Simulation summary

## trigonal Pu₂O₂S (P3̄m1), +2.4% [0001] uniaxial strain, lateral dimensions fixed
r2SCAN results
maximum local spin moment: 4.956 Bohr magnetons
energy difference ΔE with respect to the unstrained lattice: 5.008 meV/atom
stress along the uniaxial loading direction (positive for tension): 4.005 GPa

## Mo4Ag (I4/m)
r2SCAN results
electronic DOS in a window of about ±0.2 eV centered on the Fermi energy: 0.908 states/eV per atom
arithmetic mean of the Voigt and Reuss shear moduli: 60.54 GPa
aggregate Young's modulus Y (VRH): 166.6 GPa
elastic constant C11: 305.1 GPa
elastic constant C12: 169.5 GPa
elastic constant C13: 183.3 GPa

## cubic inverse perovskite Ca₃GeO, at p = 4 GPa
r2SCAN-L results
median energy of optical excitations: 2.181 eV

## rhombohedral Mg₄Rh₂NiAu (R3̄m)
LDA results
electronic DOS in a window of about ±0.2 eV centered on the Fermi energy: 0.249 states/eV per atom

## tetragonal CrMnAl₂ (P4/mmm)
HSE06 results
remark: doubtful
formation enthalpy: -0.10 eV atom⁻¹

## tetragonal Mg₂SnSiN₄ (I4̄), ε_[001] = +1%, uniaxial
HSE06@PBE results
calculated minimum direct energy gap: 3.654 eV

## Hf2TaB6 (P6/mmm)
PBEsol results
formation enthalpy: -0.96 eV atom⁻¹

## rhombohedral KCd₂Mg₂As₃ (R3̄m)
PBEsol0 results
calculated bandgap energy: 1.08 eV